- rutile stannic oxide (P42/mnm, no. 136): HSE06, on the structure from r²SCAN, of the electrons alone, at long wavelengths HSE06 refractive index 1.979, HSE06 birefringence 0.094 [experimental value: refractive index = 2.006 (rutile), size of the birefringence = 0.096 (cassiterite, at 589 nm, mean value, natural mineral)]